[r2SCAN] PdZrSi(1 0 0) surface (Pnma), Zr-terminated, with Pd beneath: surface energy per unit area = 2.43 J/m²
[HSE06] LaIr3Si7 (R-3c), (11-23) surface, ending in La over Si, from the bulk band edges: IP = 3.09 eV
[HSE06] diamond-cubic elemental silicon, diffusion of silicon-site indium via silicon vacancies, neutral charge state, unpaired electrons: 1 (remark: this method missed its lab check): ΔEm for three-dimensional migration = 2.54 eV
[r2SCAN+rVV10] HfS0.741Se1.259 (P-3m1), random alloy: heat of mixing = 2.6 meV per atom, alloy interaction parameter = 0.017 eV per shared site, volumetric mass density = 6.88 g/cm^3, relative excess volume V^E/V_Vegard = 0.6 %
[r2SCAN] DyAsTe(1 0 1) surface (Pnma), DyTe-terminated, with Te beneath (remark: 4f levels left out): half the trace of the surface stress tensor (tensile positive) = 0.7 N/m
[r2SCAN+rVV10] PtTa2Te6 (C2/m): overall nucleus-to-nucleus thickness of the 2D sheet = 4.21 Å, centre-to-centre layer separation in the crystal = 6.76 Å, shortest interlayer contact = 3.79 Å
[HSE06] NiBF5(1 1 0) surface (C2/c), F-terminated, with B, F and F beneath, from the bulk band edges: IP = 10.41 eV
[r2SCAN] Tl-1212 Cu2PrBa2TlO7(1 0 0) surface, terminated by Tl0.5Cu2O3 (out of TlCu2O4), with Ba2PrO3 beneath, from the bulk band edges (remark: 4f levels left out): IP = 5.57 eV